Task: estimate the HSE06 hybrid DFT result for Al3In3P4As2 (Cm).
Answer: calculated bandgap energy 2.12 eV

Task: estimate the DFT (PBE) result for a (10-11)-oriented hexagonal Co6ZrGe6 surface (P6/mmm) (3.8 Å film).
Answer: WF 4.56 eV

Q: What does DFT-LDA give for a (11-20)-oriented trigonal Zn2CdMgO4 surface (P3m1) (6.5 Å film)?
A: The surface energy per unit area is 1.14 J m-2.

Q: What does r2SCAN+rVV10 give for rhombohedral bismuth telluride (R-3m)?
A: The average electron effective mass is 0.12 m₀.
Experiment gives Bi2Te3 (R-3m) an electron mass of 0.58 m_e (tetradymite, density-of-states).

Task: estimate the DFT (PBE) result for a (110)-oriented tetragonal CdMgS2 surface (P4/mmm) (13.3 Å film).
Answer: E_vac − E_CBM 4.54 eV

Q: What does DFT (PBE) give for a (11-20)-oriented rhombohedral ZnHgMg2Te4 surface (R3m) (9.1 Å film)?
A: The surface energy per unit area is 0.21 J m-2.

Task: estimate the MACE-MPA-0 (machine-learned potential) result for a Cl-on-O substitution (Cl_O) (site 3 of 3) in orthorhombic tantalum pentoxide (Cmmm) (1 in 20).
Answer: substitution energy E_sub 2.74 eV

Q: What does optB86b-vdW give for monoclinic FePTe3 (C2/m)?
A: The calculated bandgap energy is 0.00 eV.

Task: estimate the rev-vdW-DF2 result for a free-standing 2D crystal of monoclinic SnGeSb4Te8 (C2/m) (2 layers).
Answer: E_vac − E_CBM 4.45 eV

Q: What does DFT (PBE) give for Ga4Al4N5P3 (Pm)?
A: The incompressibility is 122 GPa.

Q: What does r2SCAN+rVV10 give for a (11-20)-oriented trigonal Al6CuNi2Pt surface (P3m1) (4.1 Å film) (remark: doubtful: it includes the strain energy of another functional's geometry)?
A: The surface energy per unit area is 1.80 J m-2.

Q: What does r2SCAN meta-GGA give for a neutral Li vacancy defect (Vac_Li) (next to 8 Li) in cubic PbLi3 (Fm-3m) (32-atom cell, Pb-rich)?
A: The defect formation enthalpy ΔHf is 0.59 eV.

Task: estimate the DFT (PBEsol) result for a (11-20)-oriented hexagonal WSiC2 surface (P6_3mc) (4.6 Å film).
Answer: WF 4.74 eV

Q: What does DFT-LDA give for a Cl-on-S substitution (Cl_S) in orthorhombic Mg3SSeTe (Imm2) (1 in 5)?
A: The calculated maximum gap around the Fermi energy is 1.545 eV and the calculated E_gap (HOMO-LUMO) is 0.000 eV.

Task: estimate the rVV10 result for a free-standing 2D crystal of CdCl2-type cobalt chloride (3 layers).
Answer: cleavage energy 0.29 J m-2

Q: What does DFT-LDA give for CoNi3Si8 (Pmmm)?
A: The N(E) within ~0.4 eV of EF is 0.193 states/eV per atom.